* tetragonal GaVHf(1 0 0) slab (P4/nmm), 7.4 Å thick film: PBEsol surface energy 2.41 J/m2
* monoclinic Mo2Nb6Ta(1 0 0) slab (C2/m), 14.6 Å thick film: r2SCAN+SOC (remark: doubtful: it includes the strain energy of another functional's geometry) surface energy 2.94 J/m2
* orthorhombic NiLa2Sb(0 1 0) slab (Pnma), 11.2 Å thick film: HSE06 (remark: doubtful: it includes the strain energy of another functional's geometry) surface energy 1.05 J/m2
* orthorhombic GaIrGe2(1 1 0) slab (Cmcm), 10.7 Å thick film: r2SCAN surface energy 1.23 J/m2
* Ba2Mg3Pt2 (C2/m), (110) surface, 8.0 Å film: r2SCAN surface energy 0.76 J/m2
* rhombohedral Ga2Fe3(11-20) slab (R-3m), 6.1 Å thick film: r2SCAN (remark: doubtful: it includes the strain energy of another functional's geometry) surface energy 1.67 J/m2
* orthorhombic CuPd8Ge2(0 0 1) slab (Immm), 5.7 Å thick film: r2SCAN surface energy 1.49 J/m2
* Sr2Pb (Pnma), (001) surface, 20.2 Å film: SevenNet-0 (machine-learned potential) surface energy 0.42 J/m2
* tetragonal IrLaMgSi2(1 0 0) slab (I-4m2), 8.2 Å thick film: PBEsol surface energy 1.48 J/m2
* trigonal InPd3Hf2(10-10) slab (P-3m1), 4.0 Å thick film: HSE06 (remark: doubtful: it includes the strain energy of another functional's geometry) surface energy 1.58 J/m2
* tetragonal AlRh2Mg2(1 0 0) slab (P4/mbm), 6.3 Å thick film: HSE06 (remark: doubtful: it includes the strain energy of another functional's geometry) surface energy 1.91 J/m2
* orthorhombic AgKCsSb(1 1 0) slab (Ama2), 5.1 Å thick film: PET-OMat-S (machine-learned potential) surface energy 0.26 J/m2
* orthorhombic SnNb(0 0 1) slab (Cmcm), 17.7 Å thick film: PET-OMat-S (machine-learned potential) surface energy 1.63 J/m2
* tetragonal Mn2ZrB2(1 0 0) slab (I4/mmm), 11.8 Å thick film: HISS (remark: doubtful: it includes the strain energy of another functional's geometry) surface energy 1.75 J/m2
* triclinic Al5Ag4(1 0 0) slab (P-1), 16.1 Å thick film: r2SCAN+SOC (remark: doubtful: it includes the strain energy of another functional's geometry) surface energy 1.00 J/m2
* Rh2AgSi (P4/mmm), (110) surface, 8.1 Å film: r2SCAN+SOC (remark: doubtful: it includes the strain energy of another functional's geometry) surface energy 1.71 J/m2
* orthorhombic Ba5P4(0 0 1) slab (Cmce), 4.2 Å thick film: HSE06 surface energy 0.48 J/m2
* tetragonal Ni4Fe5Mn(1 1 0) slab (P4mm), 5.2 Å thick film: HSE06 (remark: doubtful: it includes the strain energy of another functional's geometry) surface energy 1.64 J/m2
* cubic zirconium(IV) sulfide (ZrS2) (Fd-3m), (0 0 1) facet, 5.1 Å thick film: HISS (remark: doubtful: it includes the strain energy of another functional's geometry) surface energy 0.55 J/m2
* tetragonal AlFe5Ti4(1 1 0) slab (P4/mmm), 4.1 Å thick film: r2SCAN (remark: doubtful) surface energy 2.08 J/m2
* hexagonal Al3IrTa2(10-10) slab (P6_3/mmc), 13.3 Å thick film: HSEsol+SOC (remark: doubtful: it includes the strain energy of another functional's geometry) surface energy 2.16 J/m2
* tetragonal RhRuSrP2(1 0 0) slab (I-4m2), 5.9 Å thick film: HSE06 (remark: doubtful: it includes the strain energy of another functional's geometry) surface energy 1.55 J/m2
* Sr2In3 (Fdd2), (100) surface, 11.3 Å film: r2SCAN surface energy 0.69 J/m2
* monoclinic In4Sr3Ge2(0 1 0) slab (C2/m), 6.9 Å thick film: PBEsol surface energy 0.78 J/m2
* tetragonal AlCuV(0 0 1) slab (P4/nmm), 8.4 Å thick film: HSE06 (remark: doubtful: it includes the strain energy of another functional's geometry) surface energy 1.65 J/m2
* orthorhombic PdLa3Ge3(0 1 0) slab (Imm2), 10.8 Å thick film: PET-OMat-S (machine-learned potential) surface energy 1.01 J/m2
* Ag7Al (I4/mmm), (100) surface, 6.1 Å film: PET-OMat-S (machine-learned potential) surface energy 0.86 J/m2
* tetragonal FeMn2Hf3(1 1 0) slab (P4/mmm), 8.8 Å thick film: r2SCAN (remark: doubtful: it includes the strain energy of another functional's geometry) surface energy 1.90 J/m2
* trigonal Al6Cu2CoRh(11-20) slab (P3m1), 4.1 Å thick film: HSE06 (remark: doubtful: it includes the strain energy of another functional's geometry) surface energy 1.56 J/m2
* NaHgPS4 (I-4), (100) surface, 15.9 Å film: PBEsol (remark: doubtful: the cells may differ in a second way, such as a distortion that only some of them made, so their differences needn't come from the stated change) surface energy 0.07 J/m2
* trigonal Sc2BaS3(11-20) slab (P-3m1), 3.8 Å thick film: HSE06 (remark: doubtful: it includes the strain energy of another functional's geometry) surface energy 0.62 J/m2
* monoclinic Ni8ScP2(0 0 1) slab (C2/m), 13.4 Å thick film: vdW-DF-cx (remark: doubtful: it includes the strain energy of another functional's geometry) surface energy 2.46 J/m2